DFT results

Compound & Space group & Case & Method & Result \\
\hline
Au$_2$CoLa$_5$ & Pbam & (1 0 0) surface, 13.5 Å thick film & r²SCAN & calculated bandgap energy 0.00 eV \\
GaMg$_4$SiSn$_2$Sr$_4$ & Pm & - & PET-OMAD-S (machine-learned potential) & formation energy -0.48 eV atom⁻¹ \\
In4Al3P6As & R3m & Sn substituting for In (site 1 of 4), 1 in 12 & r²SCAN & a 4.063 Å; lattice parameter c 70.25 Å; average distance from the impurity site to the 4 nearest atoms 2.608 Å; change in cell volume per atom 0.549 % \\
C$_4$Ti$_2$VW & R$\bar{3}$m & Zr$_{W}$ defect, sublattice concentration 1/4 & HSE & ΔE$_{sub}$ -1.53 eV \\